DFT results

formula, functional, remark, result, experiment
ScPd2Ga deposited on Ga2AsP (001), r2SCAN with HSE06 band edges, this method failed its lab check, n-type SBH 0.70 eV; p-type SBH 1.10 eV, -
PtSi deposited on CdZnTe2 (110), r2SCAN with HSE06 band edges, this method failed a lab check: a barrier's change between two contacts on one III–V crystal; this method failed a lab check: a barrier's change between two nitrides or other such compounds on Si or Ge, n-type SBH 0.63 eV; p-type SBH 0.84 eV, -
Zr (10-10)/CsPbF3 (100) contact, r2SCAN+rVV10 with HSE06 band edges, this method failed a lab check: a barrier's change between two metals on one substrate, n-type SBH 1.61 eV, -
amorphous Ti0.9Sc0.1O1.95 on GaAs, r2SCAN with hybrid band edges, a learned potential made the glass; this method failed its lab check, conduction-edge offset (Ti0.9Sc0.1O1.95 minus GaAs) 0.78 eV, -
Pt (111) on top of SiO2 (111) (α-cristobalite structure), r2SCAN+rVV10 with HSE06 band edges, -, n-type SBH 3.73 eV, Pt on SiO2 (amorphous): Schottky barrier for electrons = 4.4 eV (film)